DFT results

r²SCAN+rVV10 run on single Ru adatom on the Mo_0.75Si_0.25 top layer of Mo(110) (remark: this method missed its lab check on metal adatoms; the added element's arrangement is assumed) finished: E_ads (vs. isolated atom, negative = bound) = -5.910 eV
RPBE run on single ruthenium adatom on copper (110) subjected to 1.5% in-plane biaxial compression (remark: the same calculation in r2SCAN+rVV10 missed its lab check on metal adatoms) finished: E_ads (vs. isolated atom, negative = bound) = -3.702 eV
r²SCAN+rVV10 run on single Mo adatom on the W_0.75Ir_0.25 top layer of W(110) (remark: this method missed its lab check on metal adatoms; the added element's arrangement is assumed) finished: E_ads (vs. isolated atom, negative = bound) = -5.299 eV
r²SCAN+rVV10 run on isolated P_ad on θ-TaN(0001) (clean, Ta termination) (remark: not checked against measurements; the program warned about an electronic state; the slab's magnetism may be an artefact) finished: E_ads (vs. isolated atom, negative = bound) = -6.235 eV
PBEsol run on a single Mg adatom on graphene (remark: the same calculation in r2SCAN+rVV10 missed its lab check on metal adatoms) finished: E_ads (vs. isolated atom, negative = bound) = -0.060 eV
PBEsol run on a single Cu adatom on Ru(0001) under 3% of biaxial tension (remark: the same calculation in r2SCAN+rVV10 missed its lab check on metal adatoms) finished: E_ads (vs. isolated atom, negative = bound) = -3.676 eV
r²SCAN+rVV10 run on isolated Ru adatom on Co(0001) (remark: this method missed its lab check on metal adatoms) finished: E_ads (vs. isolated atom, negative = bound) = -4.922 eV
r²SCAN+rVV10 run on a single Rh adatom on Rh(111) (remark: this method missed its lab check on metal adatoms; functionals disagree on its spin; the slab's magnetism may be an artefact) finished: E_ads (vs. isolated atom, negative = bound) = -4.167 eV
RPBE run on a single Ru adatom on bare TiC(100) (remark: the same calculation in r2SCAN+rVV10 missed its lab check on metal adatoms) finished: E_ads (vs. isolated atom, negative = bound) = -3.734 eV
PBEsol run on a single Al adatom on Al(111) under 3% of biaxial compression (remark: the same calculation in r2SCAN+rVV10 missed its lab check on metal adatoms) finished: E_ads (vs. isolated atom, negative = bound) = -2.746 eV
RPBE run on isolated H adatom on Ir(111) (remark: not checked against measurements) finished: E_ads (vs. isolated atom, negative = bound) = -2.573 eV
rev-vdW-DF2 run on Co/W₂N(001) (single adatom, clean surface, tetragonal β-Mo₂N structure type) (remark: the same calculation in r2SCAN+rVV10 missed its lab check on metal adatoms; the adatom is metastable, as it's lower once it enters or rearranges the surface; the surface is metastable, as it has a lower form) finished: E_ads (vs. isolated atom, negative = bound) = -4.502 eV